Computed values

HISS predicts that a Ga dangling bond with three N back-bonds plus an added Br atom near the interface between Si3N4 and the polar faces of GaN (0.6 Å deep in GaN, interface 1, Ga-face (0001) GaN/Si3N4) (remark: one site in one model; the defect moves or rebonds away from this site; the site was built around H, so may be tight; a lower structure may be missing; the passivant also bonds to other atoms; not checked against measurements) has a binding energy with respect to free atomic bromine for a Fermi level at the GaN conduction-band edge (positive means favourable) of 0.85 eV. HISS gives a C dangling bond with three Si neighbors and an added Br atom near the polar 4H-SiC/SiO2 interface (4H-SiC(000-1) C-face/SiO2, interface no. 2, 0.9 Å on the semiconductor side) (remark: one site in one model; the site was built around H, so may be tight; a lower structure may be missing; its depth differs with its charge; not checked against measurements) an Eb(Br) at constant q = +1 (vs. free Br atom, Eb > 0 means bound) of 1.51 eV, an Eb(Br) at constant q = 0 (vs. free Br atom, Eb > 0 means bound) of 1.40 eV, a binding energy relative to an isolated Br atom (positive if bound) with the Fermi level at the 4H-SiC valence band maximum of 1.42 eV, a binding energy relative to an isolated Br atom with the Fermi level at midgap of 4H-SiC (positive = bound) of 1.40 eV and an E_bind(Br) (isolated-atom reference, exothermic positive, EF = E_CBM of 4H-SiC) of -0.01 eV.